## quartz (silica) (P3₂21, no. 154), N_O, charge +1, spin 1, about C1 symmetry, nucleus: O with 2 Si at 1.58 to 1.64 Å, 2.69 Å from the atom with the most spin
r2SCAN on HSE06 geometries results
remark: HSE06, which gave the structure, may spread the hole too far; in a test radical the isotropic part was over 25% off the all-electron value
¹⁷O Fermi contact term: -1.20 MHz
electron–nuclear dipolar coupling constant T for ¹⁷O (A∥ = A_iso + 2T): -3.08 MHz

## monoclinic hafnia (P2₁/c, no. 14), Hᵢ–Nᵢ center, charge -1, spin 1/2, about C1 symmetry, nucleus: O with 3 Hf at 2.03 to 2.06 Å, 4.36 Å from the atom with the most spin
DD-PBE0 on HSE06 geometries results
remark: this charge is never the stable one
¹⁷O Fermi contact term: -9.59 MHz
electron–nuclear dipolar coupling constant T for ¹⁷O (A∥ = A_iso + 2T): -3.83 MHz
¹⁷O quadrupolar coupling constant C_Q: -1.12 MHz
site spin magnetisation (Voronoi-cell integration): 0.021 electrons